DFT results

K atom inserted into amorphous La2Si2O7, defect charge +1, ensemble average over cells
functional: RPA on r2SCAN's orbitals
remark: not checked against measurements; a learned potential made the glass; a lower path may be missing; from 1 of 2 cells
change in the 10 Å migration barrier from the lowest site, relative to r2SCAN: -0.01 eV